With PBEsol, we obtain for monoclinic TiIr2PdSi4 (space group Pm, no. 6) (with the lattice vectors of TiIr2NiSi4) an average nearest-neighbor distance of 2.421 Å and a mean Pd-site bond distance (CN = 6) of 2.519 Å.

With PBEsol, we obtain for an isolated sheet of WZrSe4 a work function of 5.59 eV.